First-principles data

Crystal, Space group, Method, Plasma frequency ωp [eV], Root-mean-square Fermi velocity [×10⁵ m/s], Bulk resistivity × electron mean free path [×10⁻¹⁶ Ω m²], "ħω_p,min [eV]", "ωp,max [eV]", Resistivity scaling figure of merit ρλ for the best axis [×10⁻¹⁶ Ω m²]
RuIr, P-6m2, DFT (r2SCAN), 8.22, 6.40, 4.99, 8.00, 8.32, 4.90
Y5ZrP6, C2/m, DFT (r2SCAN), 3.35, 7.41, 33.2, 3.24, 3.49, 30.3